DFT results

| Crystal | Symmetry | System | Theory | Remark | Result |
|---|---|---|---|---|---|
| V4SiSe8(0 0 1) slab | No. 216 | 10.0 Å thick film | GGA-PBEsol | - | density of states within about 0.2 eV of the Fermi level 0.402 states/eV per atom; spin polarisation near the Fermi level -1.11 %; largest spin moment on one atom 0.954 μB |
| CaCuBi(1 1 0) slab | No. 216 | 4.7 Å thick film | optB88-vdW | - | density of states within about 0.2 eV of the Fermi level 0.126 states/eV per atom |
| Zr3C2N | P-3m1 | (10-10) surface, 5.7 Å film | HSE | - | density of states within about 0.2 eV of the Fermi level 0.451 states/eV per atom |
| TiCoGa2 | - | (001) film, ≈9-Å-thick layer, indices in the ordered crystal's lattice basis | r²SCAN | - | density of states within about 0.2 eV of the Fermi level 0.393 states/eV per atom |
| Ti4O5 | I4/m | - | GGA-PBEsol | - | density of states within about 0.2 eV of the Fermi level 0.429 states/eV per atom |
| Pd3Ni7 | No. 12 | - | GGA-PBEsol | - | density of states within about 0.2 eV of the Fermi level 1.640 states/eV per atom; spin polarisation near the Fermi level -79.05 %; shear modulus (Hill average) 91.67 GPa; Young's modulus (Hill average) 241.1 GPa; largest spin moment on one atom 0.749 μB; Poisson's ratio (Hill average) 0.315 |
| RhPtNi2(1 1 0) slab | No. 99 | 5.7 Å thick film | GGA-PBEsol | - | density of states within about 0.2 eV of the Fermi level 1.789 states/eV per atom; spin polarisation near the Fermi level -22.17 %; largest spin moment on one atom 0.715 μB |
| Ti4BiN2S(11-20) slab | No. 187 | 8.0 Å thick film | GGA-PBEsol | - | density of states within about 0.2 eV of the Fermi level 0.661 states/eV per atom |
| Co2AsTe2 | P63/mmc | sheet, 2 layers | vdW-DF3-opt2 | - | density of states within about 0.2 eV of the Fermi level 0.550 states/eV per atom |
| Ti3WRu2 | - | (110) film, thickness ≈ 9 Å | r²SCAN | - | density of states within about 0.2 eV of the Fermi level 0.948 states/eV per atom |
| Ti5Te | Cmmm | (100) surface, 8.1 Å film | GGA-PBEsol | - | density of states within about 0.2 eV of the Fermi level 1.558 states/eV per atom |
| Pt2CuAl(1 0 0) slab | No. 139 | 6.0 Å thick film | GGA-PBEsol | - | density of states within about 0.2 eV of the Fermi level 0.360 states/eV per atom |
| Fe4Pt2Pd2Ni | - | (100) film, ~11 Å thick, indexed on the ordered crystal's axes, outermost Pd replaced by Ag | HSE | doubtful | density of states within about 0.2 eV of the Fermi level 0.286 states/eV per atom; spin polarisation near the Fermi level -25.75 % |
| V2MoPd(1 1 0) slab | No. 123 | 4.3 Å thick film | HSE | - | density of states within about 0.2 eV of the Fermi level 0.553 states/eV per atom |
| PtPd3Ni4(1 0 0) slab | No. 139 | 9.4 Å thick film | r²SCAN+rVV10 | - | density of states within about 0.2 eV of the Fermi level 0.996 states/eV per atom; spin polarisation near the Fermi level -69.84 %; largest spin moment on one atom 1.121 μB |
| HfAgCuIn | F-43m | - | r²SCAN+SOC | - | density of states within about 0.2 eV of the Fermi level 0.329 states/eV per atom; mean Fermi velocity 7.380 10⁵ m/s |
| BaInP(1 0 0) slab | No. 62 | 11.4 Å thick film | r²SCAN | - | density of states within about 0.2 eV of the Fermi level 0.396 states/eV per atom |
| MgMnRhPt | - | (110) film, about 9 Å thick, with Cd for the outermost Mg | HSE | - | density of states within about 0.2 eV of the Fermi level 0.249 states/eV per atom; spin polarisation near the Fermi level -31.52 %; largest spin moment on one atom 4.390 μB |
| Au9Sn | C2/m | (010) surface, 4.2 Å film | HSE | - | density of states within about 0.2 eV of the Fermi level 0.306 states/eV per atom |
| Pt2Au(0001) slab | No. 164 | 13.9 Å thick film | r²SCAN | - | density of states within about 0.2 eV of the Fermi level 0.985 states/eV per atom |
| TiNb4Ge3(1 0 1) slab | No. 140 | 9.0 Å thick film | HSE | - | density of states within about 0.2 eV of the Fermi level 0.412 states/eV per atom |
| Sr2PdGa3(11-20) slab | No. 187 | 8.7 Å thick film | r²SCAN | - | density of states within about 0.2 eV of the Fermi level 0.690 states/eV per atom |
| CrTi2Te4(1 1 0) slab | No. 12 | 10.8 Å thick film | LDA | - | density of states within about 0.2 eV of the Fermi level 0.713 states/eV per atom; spin polarisation near the Fermi level 17.92 %; largest spin moment on one atom 3.395 μB |
| Hf2RuZn(1 1 0) slab | No. 123 | 6.8 Å thick film | HSE | doubtful | density of states within about 0.2 eV of the Fermi level 0.544 states/eV per atom |